Simulation summary

Task: estimate the r2SCAN+U result for tetragonal Co<sub>2</sub>TeO<sub>6</sub> (P4<sub>2</sub>/mnm) (calculated at 600 K).
Answer: lattice thermal conductivity (a) 14 W/(m K), lattice thermal conductivity (b) 14 W/(m K) and lattice thermal conductivity (c) 23 W/(m K)

Task: estimate the r2SCAN+rVV10 result for RhSeF (P3m1) (at 300 K).
Answer: lattice thermal conductivity (a) 26 W/(m K), lattice thermal conductivity (b) 26 W/(m K) and lattice thermal conductivity (c) 3.0 W/(m K)

Q: What does r2SCAN give for rhombohedral ZnSiF<sub>6</sub> (zinc silicofluoride) (R-3) (calculated at 300 K)?
A: The lattice thermal conductivity is 4.9 W/(m K), the isotopically pure lattice thermal conductivity is 5.0 W/(m K), the lattice thermal conductivity in 100 nm grains is 3.7 W/(m K), the lattice thermal diffusivity is 1.7 mm²/s, the isochoric heat capacity is 2.84 MJ/(m³ K) and the heat capacity weighted anharmonic linewidth percent of frequency is 2.7.

Q: What does r2SCAN give for LiTaO2 (P63/mmc) (at 600 K)?
A: The lattice thermal conductivity (a) is 15 W/(m K), the lattice thermal conductivity (b) is 15 W/(m K) and the lattice thermal conductivity (c) is 3.3 W/(m K).

Task: estimate the r2SCAN result for orthorhombic ZnScGaO<sub>4</sub> (Imma) (calculated at 300 K).
Answer: lattice thermal conductivity (a) 13 W/(m K), lattice thermal conductivity (b) 13 W/(m K) and lattice thermal conductivity (c) 13 W/(m K)

Q: What does r2SCAN give for CaBe2N2 (I4/mcm) (at 300 K)?
A: The lattice thermal conductivity (a) is 19 W/(m K), the lattice thermal conductivity (b) is 19 W/(m K) and the lattice thermal conductivity (c) is 7.8 W/(m K).

Q: What does r2SCAN give for alpha-lanthanum disulfide (calculated at 300 K)?
A: The lattice thermal conductivity is 3.0 W/(m K), the isotopically pure lattice thermal conductivity is 3.0 W/(m K), the lattice thermal conductivity in 100 nm grains is 2.2 W/(m K), the lattice thermal diffusivity is 1.8 mm²/s, the isochoric heat capacity is 1.64 MJ/(m³ K) and the heat capacity weighted anharmonic linewidth percent of frequency is 1.7.

Task: estimate the r2SCAN result for tetragonal GaOF (P4<sub>1</sub>2<sub>1</sub>2) (calculated at 600 K).
Answer: lattice thermal conductivity (a) 2.9 W/(m K), lattice thermal conductivity (b) 2.9 W/(m K) and lattice thermal conductivity (c) 8.5 W/(m K)